{"formula": "tetragonal Rb2MgCl2Br2", "sg": "I4/mmm, tetragonal", "xc": "DFT-r2SCAN", "direction-averaged hole mass mh (harmonic mean) [m0]": 1.947, "polycrystalline shear modulus in the Voigt-Reuss-Hill approximation [GPa]": 10.15, "Hill Young's modulus EH [GPa]": 26.39, "elastic modulus C11 [GPa]": 43.13, "elastic modulus C12 [GPa]": 14.76}
{"formula": "C3H7NO2Se", "sg": "P212121", "case": "on the lattice of C3H7NO2S", "xc": "HSE12s", "calculated minimum direct band gap [eV]": 5.632}
{"formula": "monoclinic Zr6AlGa2N3", "sg": "C2/m, monoclinic", "xc": "r²SCAN+SOC", "electronic DOS in a window of about ±0.4 eV centered on the Fermi energy [states/eV per atom]": 0.360}
{"formula": "triclinic C8H7BrO2", "sg": "P-1, triclinic", "case": "under biaxial strain of +2% in the (001) plane, other dimensions fixed", "xc": "r²SCAN+D3(BJ)", "remark": "doubtful", "CBM effective mass [m0]": 6.76}